Computed values

CrPt9Au2 (P4/mmm) | MS1 (remark: doubtful: it includes the strain energy of another functional's geometry) | formation energy: -0.08 eV/atom
Sc5RhAg4 (P4/mmm) | DFT-PBEsol | formation energy: -0.43 eV/atom